First-principles data

Formula	Space group	Functional	Mean atomic volume [Å^3/atom]
SrCa2ONF	Pnma, orthorhombic	HSE	15.9